Calculated properties

crystal  symmetry  method  superconducting critical temperature Tc from the isotropic Eliashberg equations [K]
Nb5Hf  P-3m1  isotropic Eliashberg theory in r2SCAN  19.3